- bare hexagonal La2O3(0001), ordered monolayer of the sulfonic acid C12H26O3S (R-SO3H → RSO3* + H*, R = dodecyl, H* on a surface anion), 4.99 molecules per nm², 2 per cell: rev-vdW-DF2 (remark: includes a rearrangement of the surface) number of gauche bonds in the tails 0 per cell, mean number of bonds to the surface 4.5 per molecule, mean bond length from the molecule's O to the surface's La 2.76 Å
- bare CoSi2(111), ending in a Si-Co-Si trilayer, ordered monolayer of the carboxylic acid C19H38O2 (R-COOH → RCOO* + ½ H2, R = octadecyl), 4.1 molecules per nm², 2 per cell: rev-vdW-DF2 number of gauche bonds in the tails 0 per cell, mean number of bonds to the surface 2 per molecule, mean bond length from the molecule's O to the surface's Si 1.84 Å, bond length from the molecule's O to the surface's Co 2.00 Å
- bare (110)-oriented tantalum surface, ordered monolayer of the phosphonic acid C11H25O3P (R-PO(OH)2 → RPO3H* + ½ H2, R = undecyl), 4.35 × 10¹⁴ molecules/cm², 1 per cell: rev-vdW-DF2 number of gauche bonds in the tails 0 per cell, mean number of bonds to the surface 2 per molecule, mean bond length from the molecule's O to the surface's Ta 2.13 Å
- bare Ir(111), ordered monolayer of the phosphonic acid C11H25O3P (R-PO(OH)2 → RPO3H* + ½ H2, R = undecyl), 3.93 molecules per nm², 1 per cell: rev-vdW-DF2 number of gauche bonds in the tails 0 per cell, mean number of bonds to the surface 2 per molecule, mean bond length from the molecule's O to the surface's Ir 2.16 Å